At the DFT (r2SCAN) level, cubic perovskite rubidium tantalate shows a magnetic moment of 0.00 Bohr magnetons per atom.
At the DFT (r2SCAN) level, DyTaOs2 [Fm-3m] (remark: 4f moments left out) shows a magnetic moment of 0.00 Bohr magnetons per atom.